When a neutral Y monovacancy in Y2ScAlO6 in R-3 (supercell size: 40 atoms) is calculated with vdW-DF-cx, the net spin magnetic moment per cell is 3 μ_B and the maximum spin magnetic moment on a single atom is 0.534 μ_B.
When a neutral Si monovacancy (site 2 of 2) in ordered Ge0.25Si0.75O2 in C2 (supercell size: 24 atoms) is calculated with GGA-PBEsol, the net spin magnetic moment per cell is 4 μ_B and the maximum spin magnetic moment on a single atom is 0.762 μ_B.
When Zn substituting for Cu in RbCuTe in P4/nmm (under +1% of biaxial strain in the (001) plane, 25% Zn) is calculated with GGA-PBE (remark: doubtful), the net spin magnetic moment per cell is 0.275 μ_B and the maximum spin magnetic moment on a single atom is 0.052 μ_B.
We ran GGA-PBE on a neutral Nb-on-Lu antisite (site 2 of 2) in Lu2TaNbO8 in P2 (supercell size: 24 atoms) and found that its net spin magnetic moment per cell is 2 μ_B and its maximum spin magnetic moment on a single atom is 1.104 μ_B.
We ran GGA-PBE on a neutral N vacancy (site 4 of 6) in GaAl2N3 in P3m1 (48-atom cell) (remark: doubtful) and found that its net spin magnetic moment per cell is 0.250 μ_B and its maximum spin magnetic moment on a single atom is 0.015 μ_B.
We ran PBEsol+D3(BJ) on a neutral Cu-on-Mg antisite in MgCu2O4 in C2/c (supercell size: 28 atoms) and found that its net spin magnetic moment per cell is 0.999 μ_B and its maximum spin magnetic moment on a single atom is 0.470 μ_B.
When Co substituting for Cr in CuCrO2 in C2/m (1 in 8) is calculated with r²SCAN, the net spin magnetic moment per cell is 3 μ_B and the maximum spin magnetic moment on a single atom is 2.813 μ_B.
When a neutral Hf monovacancy in polar orthorhombic hafnium(IV) oxide in Pca21 (supercell size: 24 atoms) is calculated with optB88-vdW, the net spin magnetic moment per cell is 4 μ_B and the maximum spin magnetic moment on a single atom is 0.852 μ_B.
When V substituting for Sn (site 2 of 3) in HfSn3O8 in Pmmm (1 in 6) is calculated with GGA-PBEsol, the net spin magnetic moment per cell is 1 μ_B and the maximum spin magnetic moment on a single atom is 0.947 μ_B.
We ran LDA on a neutral Al vacancy (next to 1 As and 3 P) in Al2PAs in R3m (28-atom cell) (remark: doubtful: the moment doesn't fit the electron count, so bands are partly filled on this k-mesh) and found that its net spin magnetic moment per cell is 1.71 μ_B and its maximum spin magnetic moment on a single atom is 0.120 μ_B.
When a Si dopant on a Ga site in Ga4AsN3 in P-43m (1-in-16 replacement) is calculated with GGA-PBE (remark: doubtful), the net spin magnetic moment per cell is 0.036 μ_B and the maximum spin magnetic moment on a single atom is 0.003 μ_B.
We ran SCAN on a neutral Si monovacancy in Ni2MnSi in Fm-3m (supercell size: 32 atoms) (remark: doubtful) and found that its net spin magnetic moment per cell is 34.09 μ_B.
When a neutral B-on-S antisite (site 1 of 4) in BaB2S4 in Cc (supercell size: 28 atoms) is calculated with optB88-vdW, the net spin magnetic moment per cell is 1 μ_B and the maximum spin magnetic moment on a single atom is 0.553 μ_B.
When neutral interstitial F in Ge2SbAlTe5 in P3m1 (supercell size: 36 atoms) is calculated with rev-vdW-DF2 (remark: doubtful: the moment doesn't fit the electron count, so bands are partly filled on this k-mesh), the net spin magnetic moment per cell is 0.604 μ_B and the maximum spin magnetic moment on a single atom is 0.047 μ_B.
We ran WC on a neutral B-on-P antisite in B6P in R-3m (28-atom cell) (remark: doubtful: the moment doesn't fit the electron count, so bands are partly filled on this k-mesh) and found that its net spin magnetic moment per cell is 1.083 μ_B and its maximum spin magnetic moment on a single atom is 0.233 μ_B.
When a neutral Al-on-Sb antisite in ordered Al0.75In0.25Sb in P-43m (supercell size: 32 atoms) is calculated with LDA (remark: doubtful), the net spin magnetic moment per cell is 0.000 μ_B.
When a P dopant on an O site (site 2 of 6) in MgCdZn6O8 in Cm (1-in-16 replacement) is calculated with RPBE+D3 (remark: doubtful), the net spin magnetic moment per cell is 0.333 μ_B and the maximum spin magnetic moment on a single atom is 0.085 μ_B.
We ran GGA-PBEsol on a neutral As interstitial in Al4SbPAs2 in Pm (supercell size: 32 atoms) (remark: doubtful: the moment doesn't fit the electron count, so bands are partly filled on this k-mesh) and found that its net spin magnetic moment per cell is 0.863 μ_B and its maximum spin magnetic moment on a single atom is 0.115 μ_B.
When a neutral Si monovacancy in alpha-quartz silicon(IV) oxide (supercell size: 27 atoms) is calculated with LDA, the net spin magnetic moment per cell is 4 μ_B and the maximum spin magnetic moment on a single atom is 0.589 μ_B.
When a neutral Ge vacancy in MgCoGeO4 in Imma (28-atom cell) is calculated with BLYP (remark: doubtful), the net spin magnetic moment per cell is 0.000 μ_B and the maximum spin magnetic moment on a single atom is 2.808 μ_B.
When a neutral In-on-S antisite (site 1 of 2) in In4TeSeS2 in P3m1 (supercell size: 32 atoms) is calculated with HSE (remark: doubtful), the net spin magnetic moment per cell is 1 μ_B.
We ran HSE on Te substituting for I (site 3 of 6) in CuI in P3m1 (5.56% Te) (remark: doubtful) and found that its net spin magnetic moment per cell is 0.000 μ_B and its maximum spin magnetic moment on a single atom is 0.000 μ_B.
When a S dopant on an As site (next to 4 Al) in InGaAl4As6 in P2 (1-in-12 replacement) is calculated with PBE0 (remark: doubtful), the net spin magnetic moment per cell is 0.000 μ_B and the maximum spin magnetic moment on a single atom is 0.000 μ_B.
When a neutral F vacancy (site 3 of 4) in Mg3CdF8 in P2/m (24-atom cell) is calculated with PBE+D3(BJ) (remark: doubtful), the net spin magnetic moment per cell is 0.000 μ_B and the maximum spin magnetic moment on a single atom is 0.000 μ_B.
When a neutral Sc monovacancy (site 3 of 3) in B-type scandium sesquioxide in C2/m (supercell size: 45 atoms) is calculated with r²SCAN, the net spin magnetic moment per cell is 3 μ_B and the maximum spin magnetic moment on a single atom is 0.593 μ_B.
We ran GGA-PBEsol on a P dopant on an O site (site 4 of 4) in CuGaW2O8 in P2 (1-in-16 replacement) (remark: doubtful) and found that its net spin magnetic moment per cell is 1 μ_B and its maximum spin magnetic moment on a single atom is 0.352 μ_B.
When a neutral P interstitial in InAl2P3 in P3m1 (supercell size: 24 atoms) is calculated with RPBE (remark: doubtful: the moment doesn't fit the electron count, so bands are partly filled on this k-mesh), the net spin magnetic moment per cell is 0.780 μ_B and the maximum spin magnetic moment on a single atom is 0.325 μ_B.
When Ti substituting for Lu in LuScB2O6 in R-3 (1 in 4) is calculated with mBJ, the net spin magnetic moment per cell is 1 μ_B and the maximum spin magnetic moment on a single atom is 0.913 μ_B.
We ran GGA-PBE on Ge substituting for P in In2PN in P-4m2 (1 in 8) (remark: doubtful) and found that its net spin magnetic moment per cell is 0.258 μ_B and its maximum spin magnetic moment on a single atom is 0.042 μ_B.
We ran LDA on a Br dopant on a S site in pyrite-type CdS2 (1-in-16 replacement) (remark: doubtful) and found that its net spin magnetic moment per cell is 1 μ_B.
When an In dopant on a Pb site (next to 6 Se) in ordered PbSe0.75S0.25 in Pm-3m (1-in-16 replacement) is calculated with GGA-PBEsol (remark: doubtful), the net spin magnetic moment per cell is 0.399 μ_B and the maximum spin magnetic moment on a single atom is 0.064 μ_B.
We ran PBE+D3(BJ) on a Br dopant on a Se site (site 3 of 4) in MoSSe in P3m1 (8.33% Br substitution) (remark: doubtful) and found that its net spin magnetic moment per cell is 0.420 μ_B and its maximum spin magnetic moment on a single atom is 0.082 μ_B.